Crystal  Symmetry  Case  Theory  Total spin magnetic moment of the cell [μB]  Largest single-site spin moment (m_max) [μB]
barium hafnium iron oxide Ba2HfFeO6  Fm-3m  Cl substituting for O (ClO), substituted fraction x = 1/18  HSE12s  13  4.016
tetragonal PTO  P4mm  Te substituting for Pb (TePb), substituted fraction x = 1/8  DFT (r2SCAN)  2  0.198